Simulation summary

At the r²SCAN level, a neutral palladium vacancy in tetragonal MnPd2Au (P4/mmm, No. 123) (32-atom cell) shows a mean outward shift of the defect site's first shell of neighbours of -0.034 Å and a largest shift of a host atom of 0.062 Å.

According to r²SCAN, a neutral tungsten antisite on the niobium site (site 2 of 2) in monoclinic Zr2Nb2WC5 (Cm, No. 8) (30-atom cell) has a mean outward shift of the defect site's first shell of neighbours of -0.025 Å and a largest shift of a host atom of 0.028 Å.

According to r²SCAN, a neutral copper vacancy (10-fold site) in trigonal CaCu6Sb4 (P3, No. 143) (33-atom cell) has a mean outward shift of the defect site's first shell of neighbours of -0.028 Å and a largest shift of a host atom of 0.064 Å.

According to r²SCAN, a neutral tellurium antisite on the thallium site in rhombohedral TlAsTe2 (R3m, No. 160) (28-atom cell) has a mean outward shift of the defect site's first shell of neighbours of -0.026 Å and a largest shift of a host atom of 0.274 Å.

At the r²SCAN level, a neutral carbon vacancy in orthorhombic Ti3HfCN3 (Amm2, No. 38) (32-atom cell) shows a mean outward shift of the defect site's first shell of neighbours of 0.090 Å and a largest shift of a host atom of 0.160 Å.

According to r²SCAN, a neutral Pd-on-Hf antisite (6-fold site) in Hf3Pt2PdZnIn2 (Cm) (27-atom cell) has a mean outward shift of the defect site's first shell of neighbours of -0.074 Å and a largest shift of a host atom of 0.448 Å.

According to r²SCAN, a neutral strontium vacancy in tetragonal SrAg2GaSn (I4mm, No. 107) (25-atom cell) has a mean outward shift of the defect site's first shell of neighbours of -0.004 Å and a largest shift of a host atom of 0.252 Å.

According to r²SCAN, a neutral platinum vacancy (site 3 of 3) in orthorhombic Co3Pt5 (Cmmm, No. 65) (32-atom cell) has a mean outward shift of the defect site's first shell of neighbours of -0.048 Å and a largest shift of a host atom of 0.068 Å.

At the r²SCAN level, a neutral magnesium vacancy (12-fold site) in hexagonal CaMg6Zn6 (P6/mmm, No. 191) (39-atom cell) shows a mean outward shift of the defect site's first shell of neighbours of -0.075 Å and a largest shift of a host atom of 0.329 Å.

According to r²SCAN, a neutral indium vacancy (13-fold site) in orthorhombic In2Al (Fddd, No. 70) (36-atom cell) has a mean outward shift of the defect site's first shell of neighbours of -0.046 Å and a largest shift of a host atom of 0.202 Å.

At the r²SCAN level, a neutral silicon vacancy (next to 4 C) in rhombohedral Si4C3Sn (R3m, No. 160) (32-atom cell) shows a mean outward shift of the defect site's first shell of neighbours of 0.272 Å and a largest shift of a host atom of 0.296 Å.

According to r²SCAN, a neutral antimony vacancy in hexagonal In3As2Sb (P63mc, No. 186) (36-atom cell) has a mean outward shift of the defect site's first shell of neighbours of -0.273 Å and a largest shift of a host atom of 0.537 Å.

According to r²SCAN, a neutral tellurium vacancy (site 3 of 5) in monoclinic Sn2Ge4SeTe5 (Pm, No. 6) (24-atom cell) has a mean outward shift of the defect site's first shell of neighbours of -0.155 Å and a largest shift of a host atom of 1.628 Å.

According to r²SCAN, a neutral O vacancy in TiSiO4 (F-43m) (24-atom cell) has a mean outward shift of the defect site's first shell of neighbours of -0.224 Å and a largest shift of a host atom of 0.295 Å.

According to HSE, a neutral oxygen vacancy (site 3 of 3) in hexagonal Ca3SiO5 (P63mc, No. 186) (36-atom cell) has a mean outward shift of the defect site's first shell of neighbours of -0.142 Å and a largest shift of a host atom of 0.150 Å.

At the r²SCAN level, a neutral nitrogen vacancy in rhombohedral MgZr2N (R3m, No. 160) (28-atom cell) shows a mean outward shift of the defect site's first shell of neighbours of 0.031 Å and a largest shift of a host atom of 0.043 Å.

At the GGA-PBEsol level, a neutral lead vacancy (site 1 of 7) in triclinic Pb7SSe2Te4 (P1, No. 1) (28-atom cell) shows a mean outward shift of the defect site's first shell of neighbours of -0.034 Å and a largest shift of a host atom of 0.292 Å.

According to r²SCAN, a neutral aluminum vacancy (next to 6 Al, 2 Cu, 3 Mo and 1 W) in orthorhombic WMo3Cu2Al10 (Cmmm, No. 65) (32-atom cell) has a mean outward shift of the defect site's first shell of neighbours of -0.047 Å and a largest shift of a host atom of 0.148 Å.

According to r²SCAN, a neutral chromium vacancy in tetragonal HfCrAl6 (P4/mmm, No. 123) (32-atom cell) has a mean outward shift of the defect site's first shell of neighbours of 0.033 Å and a largest shift of a host atom of 0.084 Å.

At the r²SCAN level, a neutral Mg vacancy (site 3 of 3) in CaMg5Sc4 (P4/mmm) (40-atom cell) shows a mean outward shift of the defect site's first shell of neighbours of -0.087 Å and a largest shift of a host atom of 0.195 Å.

According to r²SCAN, a neutral sulfur antisite on the copper site in monoclinic Ba2ThCu2S5 (C2/m, No. 12) (30-atom cell) has a mean outward shift of the defect site's first shell of neighbours of 0.349 Å and a largest shift of a host atom of 0.719 Å.

At the r²SCAN level, a neutral calcium vacancy in tetragonal Ca2ZnGa7 (P-4m2, No. 115) (30-atom cell) shows a mean outward shift of the defect site's first shell of neighbours of -0.024 Å and a largest shift of a host atom of 0.046 Å.

At the GGA-PBEsol level, a neutral Mn vacancy in CeCr4Mn3O12 (Im-3) (40-atom cell) (remark: not the ground state) shows a mean outward shift of the defect site's first shell of neighbours of 0.181 Å and a largest shift of a host atom of 0.209 Å.

At the r²SCAN level, a neutral germanium antisite on the manganese site in orthorhombic MnNiGe (24-atom cell) shows a mean outward shift of the defect site's first shell of neighbours of 0.024 Å and a largest shift of a host atom of 0.109 Å.

According to r²SCAN, a neutral zirconium vacancy in rhombohedral Zr2IrCo (R-3m, No. 166) (32-atom cell) has a mean outward shift of the defect site's first shell of neighbours of 0.129 Å and a largest shift of a host atom of 0.161 Å.

According to r²SCAN, a neutral silicon vacancy (next to 1 Ge and 3 Si) in orthorhombic GeSi3 (Pmm2, No. 25) (32-atom cell) has a mean outward shift of the defect site's first shell of neighbours of -0.120 Å and a largest shift of a host atom of 0.326 Å.

According to r²SCAN, a neutral zinc antisite on the iridium site (next to 8 Ir and 4 Zn) in tetragonal Ir2CuZn (P4mm, No. 99) (32-atom cell) has a mean outward shift of the defect site's first shell of neighbours of 0.006 Å and a largest shift of a host atom of 0.033 Å.

According to r²SCAN, a neutral tin vacancy (site 2 of 3) in trigonal Sn3Ge11Si2 (P3m1, No. 156) (48-atom cell) has a mean outward shift of the defect site's first shell of neighbours of -0.438 Å and a largest shift of a host atom of 0.529 Å.

At the r²SCAN level, a neutral nickel vacancy (site 2 of 2) in orthorhombic Pd2Ni3GeSi3 (Amm2, No. 38) (36-atom cell) shows a mean outward shift of the defect site's first shell of neighbours of -0.036 Å and a largest shift of a host atom of 0.151 Å.

According to r²SCAN, a neutral gold antisite on the calcium site in tetragonal Ca2Pd3AuGa4 (P-4m2, No. 115) (30-atom cell) has a mean outward shift of the defect site's first shell of neighbours of -0.017 Å and a largest shift of a host atom of 0.223 Å.

At the r²SCAN level, a neutral zinc antisite on the silver site (14-fold site) in tetragonal RhAg3Zn4 (P4/mmm, No. 123) (32-atom cell) shows a mean outward shift of the defect site's first shell of neighbours of -0.026 Å and a largest shift of a host atom of 0.255 Å.

At the r²SCAN level, a neutral palladium antisite on the gold site in monoclinic Pt3Pd4Au (C2/m, No. 12) (32-atom cell) shows a mean outward shift of the defect site's first shell of neighbours of -0.018 Å and a largest shift of a host atom of 0.026 Å.